At the r2SCAN meta-GGA level, CuSi2 (copper silicide) (P-3m1) shows a computed band gap of 0.0 eV. According to HSE06 hybrid DFT, LaMnF6 (lanthanum manganese fluoride) (C2/c) has a computed band gap of 4.5 eV. According to HSE06 hybrid DFT, Tl4ScOsO4F4 (Cmmm) has a computed band gap of 2.2 eV. According to r²SCAN+rVV10, Au2SnMoS6 (gold tin molybdenum sulfide) (P21/m) has a computed band gap of 0.0 eV. At the HSE06 hybrid DFT level, Cd5MnO4(OH)7F2 (P3m1) shows a computed band gap of 2.9 eV. According to r2SCAN meta-GGA, FeGa2Sn intermetallic (I-4) has a computed band gap of 0.0 eV. According to HSE06 with spin-orbit coupling, ZnAu2SiS4 (I-4) has a computed band gap of 1.6 eV. At the r2SCAN meta-GGA level, CaMgCoSnS4 (P21/m) shows a computed band gap of 1.4 eV. According to HSE06 hybrid DFT, BiAlO3 (bismuth aluminum oxide) (Cm) has a computed band gap of 3.1 eV. According to r2SCAN meta-GGA, SrTaVO6 (P21/c) has a computed band gap of 2.7 eV. According to r²SCAN+rVV10, ScBrCl (P63mc) has a computed band gap of 0.3 eV. At the r²SCAN+rVV10 level, AlSnO2 (aluminum tin oxide) (P212121) shows a computed band gap of 0.0 eV. According to r2SCAN meta-GGA, LiNbCrB6 (lithium niobium chromium boride) (P63/mmc) has a computed band gap of 0.0 eV. At the HSE06 hybrid DFT level, Cs2BaTiSe5 (cesium barium titanium selenide) (P212121) shows a computed band gap of 1.5 eV. According to HSE06 hybrid DFT, BaIrP (barium iridium phosphide) (P213) has a computed band gap of 0.0 eV. At the DD-RSH-CAM with spin-orbit coupling level, BiOF (P42/m) shows a computed band gap of 5.1 eV. Experiment gives BiOF (P4/nmm) a band gap of 3.4 eV. According to DD-r²SCANH, AlPO4 (Cmmm) has a computed band gap of 7.1 eV. In experiments on AlPO4 (phase not stated), the optical gap is 8.1 eV. At the r²SCAN+rVV10 level, GdBi3O6 (gadolinium bismuth oxide) (P2/c) shows a computed band gap of 1.4 eV. According to r²SCAN+U, Cr3W2O10 (chromium tungsten oxide) (P42nm) has a computed band gap of 1.3 eV. At the HSE06 hybrid DFT level, BaV2OTe2 (P4/mmm) shows a computed band gap of 0.4 eV. At the r²SCAN+U level, columbite-type ZrTi2O6 shows a computed band gap of 3.7 eV. At the r2SCAN meta-GGA level, MgMn2CSb (P4/mmm) shows a computed band gap of 0.0 eV. According to r²SCAN+rVV10, Ag2Cu2O2(SeO3) (P-1) has a computed band gap of 0.4 eV. According to r2SCAN meta-GGA, Sc2ZrTaN5 (P-1) has a computed band gap of 0.7 eV.